orthorhombic lanthanum manganese nitride (La₂MnN₄) (space group Pnma, no. 62)
functional: DFT (r2SCAN)
La 5d electron count per atom (filled states): 1.3
band center ε_5d − E_F of occupied La states: -3.64 eV
La 4f electron count per atom (filled states): 0.2
band center ε_4f − E_F of occupied La states: -2.60 eV
Mn 3d electron count per atom (filled states): 5.0
band center ε_3d − E_F of occupied Mn states: -4.73 eV

cubic intermetallic Cu₃Bi (space group Pm-3m, no. 221)
functional: DFT (r2SCAN)
reflectivity for light of wavelength 450 nm: 62 %
reflectivity for light of wavelength 550 nm: 62 %
reflectivity for light of wavelength 633 nm: 60 %
reflectivity for light of wavelength 650 nm: 59 %

K2BeSi4O10 (space group P21/c)
functional: r2SCAN + spin-orbit coupling
valence-band spin splitting: 0.00 meV
coefficient α of the SOC-induced valence-band spin splitting: 0.00 eV Å
SOC-induced conduction-band spin splitting: 0.00 meV
spin-splitting parameter α of the conduction band: 0.00 eV Å

orthorhombic strontium fluoride (Sr₂F₅) (space group Ibam, no. 72)
functional: DFT (r2SCAN)
magnetization M: 0.14 μB/atom

monoclinic calcium copper chromium selenide (CaCuCrSe₃) (space group P2₁/m, no. 11)
functional: DFT (r2SCAN)
Cu 3d electron count per atom (filled states): 9.8
barycentre of the filled part of the Cu 3d band referenced to the valence band edge E_v: -2.53 eV
Cr 3d electron count per atom (filled states): 4.7
barycentre of the filled part of the Cr 3d band referenced to the valence band edge E_v: -2.94 eV
Se 4p electron count per atom (filled states): 4.9
barycentre of the filled part of the Se 4p band referenced to the valence band edge E_v: -3.61 eV

orthorhombic ordered FrI₀.₂₅Br₀.₇₅ (space group Cmmm, no. 65)
functional: r2SCAN+rVV10
electron band mass: 0.34 m_0

MgGe(PO4)2 (space group C2/m)
functional: DFT (r2SCAN)
46 component of the elastic stiffness tensor in Voigt notation: 10.3 GPa

Ni12AlB5 (space group Immm)
functional: DFT (r2SCAN)
reflectivity for light of wavelength 450 nm: 56 %
reflectivity for light of wavelength 550 nm: 58 %
reflectivity for light of wavelength 633 nm: 60 %
reflectivity for light of wavelength 650 nm: 61 %

monoclinic Cm₂SCl₄ (space group C2/c, no. 15)
functional: DFT (r2SCAN)
total magnetic moment: 0.00 μB per formula unit

monoclinic intermetallic Ti₃Pd₄Cu₂ (space group C2/c, no. 15)
functional: DFT (r2SCAN)
mean Bader basin volume V_Bader of Ti: 9.9 Å³
mean Bader basin volume V_Bader of Pd: 18.2 Å³
mean Bader basin volume V_Bader of Cu: 14.0 Å³

Bi4Cu4S9 (space group Pnma)
functional: DFT (r2SCAN)
mean Bader charge on bismuth atoms: 1.31 e
mean Bader charge on copper atoms: 0.53 e
mean Bader charge on sulfur atoms: -0.82 e

monoclinic intermetallic MgAg₂Au₂ (space group C2/m, no. 12)
functional: DFT (r2SCAN)
avg. Im ε_inter for λ from 800 to 2500 nm: 22